DFT results

With HSE, we obtain for SrAg2RhF8 (space group P2/m, monoclinic) a largest absolute integrated magnetization in any Ag atomic sphere of 0.26 Bohr magnetons and a largest absolute integrated magnetization in any Rh atomic sphere of 0.15 Bohr magnetons.
Calculations on CuMoO4 (space group P21/c, monoclinic) with HSE yield a largest absolute integrated magnetization in any Cu atomic sphere of 0.76 Bohr magnetons.
Calculations on NiIn2GeO6 (space group R3, rhombohedral) with HSE yield a largest absolute integrated magnetization in any Ni atomic sphere of 1.71 Bohr magnetons.
Calculations on Sm3ReO7 (space group Amm2, orthorhombic) with HSE (remark: 4f moments left out) yield a largest absolute integrated magnetization in any Re atomic sphere of 0.86 Bohr magnetons.
Calculations on Cs2CoU3O12 (space group R-3m) with HSE yield a largest absolute integrated magnetization in any Co atomic sphere of 1.02 Bohr magnetons.
With HSE, we obtain for Mn3Cr2Sn(PO4)6 (space group P1, triclinic) a largest absolute integrated magnetization in any Mn atomic sphere of 4.07 Bohr magnetons and a largest absolute integrated magnetization in any Cr atomic sphere of 2.53 Bohr magnetons.
With HSE, we obtain for Cu6MoO8 (space group Pm-3, cubic) a largest absolute integrated magnetization in any Mo atomic sphere of 1.26 Bohr magnetons, a largest absolute integrated magnetization in any Cu atomic sphere of 0.69 Bohr magnetons and a largest absolute integrated magnetization in any O atomic sphere of 0.19 Bohr magnetons.
Calculations on CrOF3 (space group P41, tetragonal) with HSE yield a largest absolute integrated magnetization in any Cr atomic sphere of 0.94 Bohr magnetons and a largest absolute integrated magnetization in any O atomic sphere of 0.30 Bohr magnetons.
Calculations on Ba2Ni(OH)6 (space group P21/c) with HSE yield a largest absolute integrated magnetization in any Ni atomic sphere of 1.73 Bohr magnetons.
With HSE, we obtain for Ag2MnF6 (space group P-3, trigonal) a largest absolute integrated magnetization in any Mn atomic sphere of 2.59 Bohr magnetons.
Calculations on Sr2TmMoO6 (space group C2/m) with HSE (remark: 4f moments left out) yield a largest absolute integrated magnetization in any Mo atomic sphere of 0.50 Bohr magnetons.
With HSE, we obtain for CaFeCmHfO6 (space group F-43m, cubic) a largest absolute local magnetic moment on Cm (within atomic spheres) of 6.79 Bohr magnetons and a largest absolute integrated magnetization in any Fe atomic sphere of 4.02 Bohr magnetons.
With HSE, we obtain for VF3 (space group P21/c, monoclinic) a largest absolute integrated magnetization in any V atomic sphere of 1.53 Bohr magnetons.
With HSE, we obtain for NaMn2VF8 (space group Cmmm) a largest absolute integrated magnetization in any Mn atomic sphere of 4.24 Bohr magnetons and a largest absolute integrated magnetization in any V atomic sphere of 1.55 Bohr magnetons.
Calculations on Ag3O2(CO3)2 (space group P21/c) with HSE yield a largest absolute integrated magnetization in any Ag atomic sphere of 0.24 Bohr magnetons and a largest absolute integrated magnetization in any O atomic sphere of 0.11 Bohr magnetons.
Calculations on AgCuOTe (space group P4/nmm, tetragonal) with HSE yield a largest absolute integrated magnetization in any Cu atomic sphere of 0.69 Bohr magnetons.
Calculations on Tb6Br7 (space group C2/m) with HSE (remark: 4f moments left out) yield a largest absolute integrated magnetization in any Tb atomic sphere of 0.31 Bohr magnetons.
With HSE, we obtain for LaZr9O20 (space group P1, triclinic) a largest absolute integrated magnetization in any O atomic sphere of 0.68 Bohr magnetons.
Calculations on BaMn2F6 (space group P-31m, trigonal) with HSE yield a largest absolute integrated magnetization in any Mn atomic sphere of 4.28 Bohr magnetons.
With HSE, we obtain for LiTlRu2O8 (space group R-3) a largest absolute integrated magnetization in any Ru atomic sphere of 0.38 Bohr magnetons and a largest absolute integrated magnetization in any O atomic sphere of 0.13 Bohr magnetons.
With HSE, we obtain for K2MnFeCl6 (space group I4/m, tetragonal) a largest absolute integrated magnetization in any Mn atomic sphere of 4.47 Bohr magnetons and a largest absolute integrated magnetization in any Fe atomic sphere of 3.60 Bohr magnetons.
Calculations on MnTiSb2O8 (space group Cmmm, orthorhombic) with HSE yield a largest absolute integrated magnetization in any Mn atomic sphere of 4.21 Bohr magnetons.
With HSE, we obtain for Ta2WSe2S4 (space group P3m1, trigonal) a largest absolute integrated magnetization in any Ta atomic sphere of 0.37 Bohr magnetons.
With HSE, we obtain for Mg(BF4)3 (space group P63/m) a largest absolute integrated magnetization in any F atomic sphere of 0.14 Bohr magnetons.